Within PBEsol ΔSCF on HSE06 geometries, a Ga atom (bonded to 4 N at 1.87 to 1.99 Å; 3.0 Å from the defect's centre; 1.4 Å into the GaN from the interface at the N face (000-1) of GaN) at a Si dangling bond (backed by three N) (charge 0; spin moment 1 μB; 1.0 Å into the amorphous Si3N4 from the interface at the N face (000-1) of GaN) in a stack of Si3N4 on the polar faces of GaN (remark: atoms' shifts narrowly missed their lab check; one small model of the interface) is found to have a Ga 2p core-level shift in the initial-state approximation, with respect to the same atom in the absence of the defect of 0.02 eV and a core-hole screening contribution to the Ga 2p shift with respect to the same atom in the absence of the defect of -0.04 eV.